Calculated properties

Tl2CdGeS4 [I-42m] by DFT-LDA -> lowest optical-branch frequency at the BZ center (negative for an imaginary mode) 27.52 cm^-1
ScPdCoIn [F-43m] by r²SCAN -> DOS within ~0.2 eV of EF 0.345 states/eV per atom, average Fermi velocity 5.726 10⁵ m/s, degree of spin polarisation around EF 30.15 %, largest local magnetic moment (spin contribution) 1.565 μB
ordered Sn0.4375Ge0.375Si0.1875 [Pm] by r²SCAN -> E_form 0.1 eV/atom
Pd3MgO6 [Cmmm] by GGA-PBEsol -> computed band gap 0.3 eV
CdIn4P4Se [R3m], +1.2% [1-100]/[11-20] shear strain by vdW-DF -> total energy per atom referenced to zero strain 0.357 meV per atom, tangential stress 0.333 GPa
TiGeSi2O8 [Immm], biaxially strained by +0.8% in the (001) plane by r2SCAN+D3(BJ) -> lowest optical-branch frequency at the BZ center (negative for an imaginary mode) 130.3 cm^-1, direction-averaged optical dielectric constant 4.395, zero-frequency electronic refractive index (directional average) 2.096
HfTaMoRu [P4mm] by SevenNet-l3i5 (machine-learned potential) -> bulk modulus K 180 GPa
Ti7NbC4 [R3m] by GGA-PBEsol -> DOS within ~0.4 eV of EF 0.580 states/eV per atom, G_VRH 72.11 GPa, isotropic Young's modulus in the Voigt–Reuss–Hill (VRH) scheme 186.1 GPa, elastic tensor component C11 272.4 GPa, elastic tensor component C12 96.43 GPa, elastic tensor component C13 72.43 GPa
TiRuNiZn [Pmmm] by DFT-LDA -> E_form -0.5 eV/atom
KCuC2 [P4/mmm] by GGA-PBEsol -> electron band mass 0.53 m0
CrWN2 [Pmm2] by RPA@r2SCAN -> E_form -0.3 eV/atom
IrNi [R-3m] by r²SCAN -> DOS within ~0.2 eV of EF 1.319 states/eV per atom, average Fermi velocity 3.967 10⁵ m/s